Simulation summary

[DFT (r2SCAN)] Cu2ZnTiTe4 [P-42m], temperature: 300: largest principal value of the r2SCAN BTE lattice thermal conductivity tensor at 300 K = 5.05 W m⁻¹ K⁻¹, direction-averaged phonon thermal conductivity of the isotopically pure crystal at 300 K from the Boltzmann transport equation with r2SCAN = 5.16 W m⁻¹ K⁻¹, four-phonon scattering rate of heat-carrying phonons normalized to their total rate at 300 K (Boltzmann equation, r2SCAN functional) = 11.5 %, thermal-conductivity-weighted median phonon mean free path at 300 K from r2SCAN BTE calculations = 88.5 nm, κL along a at 300 K (BTE, r2SCAN) = 5.05 W m⁻¹ K⁻¹, lattice thermal cond. κ_latt ∥ b (T = 300 K, r2SCAN, Boltzmann eq.) = 5.05 W m⁻¹ K⁻¹
[strained cells' levels (r2SCAN, without spin-orbit coupling)] Cu4MgNb2Te8 [C222], temperature: 600, bands: hse06, carriers: holes, doping: 19: DP constant for holes = 0.9 eV
[hybrid DFT (HSE06)] Mg3P8Te3 [P21/m]: theoretical energy gap = 1.5 eV
[isotropic Eliashberg theory in r2SCAN] Zr2Mo2SiC3 [P63/mmc]: Tc (iso. Eliashberg, r2SCAN) = 18.7 K